Computed values

With r2SCAN, we obtain for carbon in No. 227 (compressed along the [111] axis, cell otherwise free to relax) a compressive true stress σ_true at 29% compressive strain of 527.9 GPa and a compressive true stress σ_true at 30% compressive strain of 466.6 GPa.